Calculated properties

r2SCAN+rVV10 predicts that BaAgTeF (P4/nmm) has a closest Ba–F contact distance of 2.66 Å and a closest Ag–Te contact distance of 2.88 Å.
r2SCAN gives Ba3BiO6 (P21/c) a C46 of 2.3 GPa.
r2SCAN with spin–orbit coupling predicts that Tl4SnTe3 (I4/mcm) has a r²SCAN bandgap including SOC of 0.08 eV.
r2SCAN predicts that Zr2Ti5Co2Rh (P4/mbm) has an E_f of -0.33 eV/atom.
r2SCAN gives Y2Co3NiGe4 (P-4m2) a shear modulus G of 50.5 GPa, an elastic modulus (E) of 135 GPa, a Poisson's ratio of 0.34, a crystal density of 7.46 g/cm3, a bulk modulus (K) of 136 GPa and a universal anisotropy factor AU of 0.66.
r2SCAN gives CoNiSb4 (P2/m) a calculated electronic band gap Eg with SOC included of 0.00 eV.
r2SCAN gives Sc3Ti4 (P63/m) a magnetization M of 0.00 μB per atom.
r2SCAN+U+rVV10 predicts that MgNi3F8 (R-3m) has a Bader volume averaged over Mg sites of 4.6 Å3, a Bader volume averaged over Ni sites of 8.9 Å3 and a Bader volume averaged over F sites of 12.8 Å3.
r2SCAN shifted to the HSE06 gap predicts that Sr6Y2Ga4O15 (C2) has a refractive index in the long-wavelength limit of 1.81, an electronic part of the relative permittivity (εel) of 3.28, a real part of the complex refractive index at 589 nm of 1.84, an optical birefringence (λ → ∞) of 0.021, a birefringence at 589 nm of 0.022 and an Abbe number of 44.
r2SCAN gives BaHf(PO4)2 (P-3) an ab-plane hole mass of 5.4 m_e and a c-axis hole mass mh,c of 7.8 m_e.
r2SCAN gives Mn3Co2RhAs3 (Amm2) (remark: metallic, and in good metals electrons carry most of the heat) a ratio of bulk to shear moduli (K/G) of 1.82, a longitudinal sound velocity of 4.98 km s⁻¹, a transverse sound velocity of 2.80 km s⁻¹, an average sound velocity of 3.12 km s⁻¹, a Debye temperature of 387 K and a κ_min of 1.0 W/m·K.
r2SCAN predicts that SrAuGa3 (I4mm) has a resistivity × MFP, worst axis of 17.5 ×10⁻¹⁶ Ω m².
r2SCAN+rVV10 gives TlZnInCl6 (P312) an E_f of -1.38 eV/atom.
r2SCAN predicts that LaFeRhGe2 (I-4m2) has a resistivity × MFP, worst axis of 48.2 ×10⁻¹⁶ Ω m².
r2SCAN predicts that Zr2TiCu (P4/mmm) has a C11 of 179 GPa, a C12 of 60.6 GPa, a C13 of 94.7 GPa, a C33 of 153 GPa, a C44 of 64.1 GPa and a C66 of 38.0 GPa.
r2SCAN+rVV10 predicts that C4H14O6P2Sn (P21/c) has a number of electrons in occupied 2p states per C atom of 3.3, a band center ε_2p − E_VBM of occupied C states of -3.39 eV, a number of electrons in occupied 3p states per P atom of 1.5, a band center ε_3p − E_VBM of occupied P states of -5.37 eV, a number of electrons in occupied 2p states per O atom of 5.0 and a band center ε_2p − E_VBM of occupied O states of -2.84 eV.